| Crystal | Symmetry | Theory | Formation energy [eV/atom] |
|---|---|---|---|
| CaY3Mg4 | P4/mmm | DFT (r2SCAN) | -0.10 |
| La2MoTe3O12 | Pnma | DFT (r2SCAN) | -2.18 |
| LaYCo₈B₂ | P6/mmm, #191 | DFT (r2SCAN) | -0.15 |
| Na₂MnAuBr₆ | P1, #1 | r²SCAN+U+rVV10 | -1.03 |
| TiTaGaC | P-6m2 | DFT (r2SCAN) | -0.76 |
| Cs4NpBr7 | C2/m | r²SCAN+U | -2.01 |
| Ca₂Ag₂Sn | C2/c, #15 | DFT (r2SCAN) | -0.49 |
| TlHg₂AlCl₄ | P1, #1 | r²SCAN+rVV10 | -1.21 |
| YMgO(BO₃) | Pnma, #62 | DFT (r2SCAN) | -3.20 |
| Mg₃Ag₅ | Cmmm, #65 | DFT (r2SCAN) | -0.15 |
| CaNbRh₂ | P4/mmm, #123 | DFT (r2SCAN) | -0.45 |
| Ba₅ScSe₆ | C2/m, #12 | r²SCAN+rVV10 | -2.22 |
| Tl₂CrUSe₄ | P2/m, #10 | r²SCAN+rVV10 | -0.91 |
| BaSrPdAg | Amm2, #38 | DFT (r2SCAN) | -0.43 |
| Ti₁₀RhSb₅ | I422, #97 | DFT (r2SCAN) | -0.60 |
| Y₆Ag₃Al | P2₁/m, #11 | DFT (r2SCAN) | -0.24 |